{"compound": "Sr4GeBr4", "space_group": "C2/m, no. 12", "method": "r2SCAN+rVV10", "electron effective mass [mₑ]": 0.48}
{"compound": "RbCaH3", "space_group": "Pm-3m, no. 221", "method": "r2SCAN meta-GGA", "electron effective mass [mₑ]": 0.53}